Within r2SCAN, H diffusion along the coincidence interface of Cu(111) with Ta-terminated trigonal Ta2N(0001) (matched at 13:9 surface cells, rotated by 13.9°, Ta2N strained by -1.2% and -1.2%) (remark: this method missed its lab check; an idealized interface) is found to have an energy of substitutional H above the most favourable H configuration there of 0.43 eV and an energy difference between interstitial H and the most stable state of H there of 0.00 eV. H diffusion along the Σ11 (332)[1-10] symmetric tilt grain boundary in bcc Mo was studied in RPBE (remark: the same calculation in r2SCAN missed its lab check), where its energy of substitutional H above the most favourable H configuration there equals 1.56 eV and its energy difference between interstitial H and the most stable state of H there equals 0.00 eV. volume diffusion of hydrogen in iridium was studied in r2SCAN (remark: this method missed its lab check), where its energy of substitutional H above the most favourable H configuration there equals 0.68 eV and its energy difference between interstitial H and the most stable state of H there equals 0.00 eV. Within r2SCAN, diffusion of hydrogen atoms through the body-centred cubic niobium lattice (remark: this method missed its lab check) is found to have an energy of substitutional H above the most favourable H configuration there of 2.50 eV and an energy difference between interstitial H and the most stable state of H there of 0.00 eV.